DFT (r2SCAN) predicts that Cs2IN3 in P4/mbm has a formation energy of -0.77 eV per atom.
rVV10 gives ClSSb in P3m1 a formation energy of -0.67 eV per atom.
hybrid DFT (HSE06) gives Al3Co2Mg in P4/mmm a theoretical band gap of 0.00 eV.
hybrid DFT (HSE06) gives In2LaN5Sc2 in C2/m a theoretical smallest direct gap of 2.549 eV.